First-principles data

crystal & space group & functional & total magnetic moment per atom [μ_B/atom] \\
\hline
KCaH3 & Pm-3m, No. 221 & r2SCAN & 0.00 \\